amorphous Si3N4 with 4.3 NH2 and 4.3 NH per nm², reaction N-H* + Ru(tmm)(CO)3 → N-Ru(CO)3(tmm·H)* (Ru(tmm)(CO)3 = tricarbonyl(trimethylenemethane)ruthenium) at a full inhibitor layer of hexafluoroacetylacetone (enol) (bound by Hhfac + NH2* → C5HO2F6* + NH3; 1.7 per nm²), less one molecule per cell,, 1.16 nm² cell, gas at 10 Pa / transition-state theory on HSE06-D3(BJ)//r²SCAN+rVV10 (remark: not checked against measurements; its edge-sharing tetrahedra may be unusually reactive; one patch of a glass that a learned potential made; the product can fall back, so it assumes a further step that takes 1 s; the slab has a lower form; with estimated vibrations) / log10 of the net rate per site in s⁻¹ at 150 °C, for this reaction in the absence of competing ones: -8.3 / log10 of the net rate per site in s⁻¹ at 250 °C, for this reaction in the absence of competing ones: -9.3 / log10 of the net rate per site in s⁻¹ at 350 °C, for this reaction in the absence of competing ones: -10.0
OH-terminated amorphous Al2O3 (7.2 OH nm⁻²), reaction [C2H5O]* + Mo(NtBu)2(NMe2)2 → NMe2* + [C2H5O]Mo(NtBu)2(NMe2) (Mo(NtBu)2(NMe2)2 = bis(tert-butylimido)bis(dimethylamido)molybdenum) at a full inhibitor layer of ethanol (bound by EtOH + OH* → C2H5O* + H2O; 5.4 per nm²), less one molecule per cell,, 1.11 nm² periodic slab, gas held at 10 Pa / transition-state theory on optB88-vdW//r²SCAN+rVV10 (remark: not checked against measurements; crowded by its periodic images; from a constrained structure, not a true saddle; in the adsorbed product the ligand only bridges to the surface; one patch of a glass that a learned potential made; the constraint may raise the top; the slab has a lower form; with estimated vibrations) / log10 of the net rate per site in s⁻¹ at 150 °C, for this reaction in the absence of competing ones: -14.3 / log10 of the net rate per site in s⁻¹ at 250 °C, for this reaction in the absence of competing ones: -12.9 / log10 of the net rate per site in s⁻¹ at 350 °C, for this reaction in the absence of competing ones: -12.1
OH-terminated amorphous SiO2 (4.1 OH nm⁻²), reaction O-H* + Mo(NMe2)4 → O-Mo(NMe2)3* + HNMe2 (Mo(NMe2)4 = tetrakis(dimethylamido)molybdenum) at a full inhibitor layer of (dimethylamino)trimethylsilane (bound by SiMe3(NMe2) + H* → SiC3H9* + C2H7N; 2.8 per nm²), 1.45 nm² periodic slab, gas held at 10 Pa / transition-state theory on ωB97M-V//r²SCAN+rVV10 (remark: not checked against measurements; from a constrained structure, not a true saddle; one patch of a glass that a learned potential made; the slab has a lower form; with estimated vibrations) / log10 of the net rate per site in s⁻¹ at 150 °C, for this reaction in the absence of competing ones: -25.9 / log10 of the net rate per site in s⁻¹ at 250 °C, for this reaction in the absence of competing ones: -21.9 / log10 of the net rate per site in s⁻¹ at 350 °C, for this reaction in the absence of competing ones: -19.2
OH-terminated amorphous HfO2 (6.7 OH nm⁻²), reaction O-[C4H12NSi]* + HfCpCl3 → O-Hf(C5H5)Cl2* + [C4H12NSi]Cl (HfCpCl3 = trichloro(cyclopentadienyl)hafnium) at a full inhibitor layer of bis(dimethylamino)dimethylsilane (bound by SiMe2(NMe2)2 + H* → SiC4H12N* + C2H7N; 1.7 per nm²), less one molecule per cell,, 1.19 nm² periodic slab, gas held at 10 Pa / transition-state theory on rev-vdW-DF2//r²SCAN+rVV10 (remark: not checked against measurements; one patch of a glass that a learned potential made; with estimated vibrations) / log10 of the net rate per site in s⁻¹ at 150 °C, for this reaction in the absence of competing ones: -17.7 / log10 of the net rate per site in s⁻¹ at 250 °C, for this reaction in the absence of competing ones: -14.9 / log10 of the net rate per site in s⁻¹ at 350 °C, for this reaction in the absence of competing ones: -12.9
clean ruthenium (0001) surface, reaction [C6H6N]* + Hf(MeCp)2Me(OMe) → Me* + [C6H6N]Hf(MeCp)2(OMe)* (Hf(MeCp)2Me(OMe) = methoxo(methyl)bis(methylcyclopentadienyl)hafnium) at a full inhibitor layer of aniline (bound by aniline → C6H6N* + ½ H2; 1.9 per nm²), 1.57 nm² periodic slab, gas held at 10 Pa / transition-state theory on optB88-vdW//r²SCAN+rVV10 (remark: not checked against measurements; the product can fall back, so it assumes a further step that takes 1 s; with estimated vibrations) / log10 of the net rate per site in s⁻¹ at 150 °C, for this reaction in the absence of competing ones: 1.9 / log10 of the net rate per site in s⁻¹ at 250 °C, for this reaction in the absence of competing ones: -1.4 / log10 of the net rate per site in s⁻¹ at 350 °C, for this reaction in the absence of competing ones: -4.0
bare W(110), reaction Mo(CO)6 → Mo(CO)5* + CO* at a full inhibitor layer of iodoethane (bound by EtI → C2H4* + I* + ½ H2; 2.7 per nm²), less one molecule per cell,, 1.48 nm² cell, gas at 10 Pa / transition-state theory on optB88-vdW//r²SCAN+rVV10 (remark: not checked against measurements; an upper limit; other bonds change too; the inhibitors move aside, over an unknown barrier; the reference layer relaxed to a lower form; with estimated vibrations) / log10 of the net rate per site in s⁻¹ at 150 °C, for this reaction in the absence of competing ones: 4.2 / log10 of the net rate per site in s⁻¹ at 250 °C, for this reaction in the absence of competing ones: 4.2 / log10 of the net rate per site in s⁻¹ at 350 °C, for this reaction in the absence of competing ones: 4.1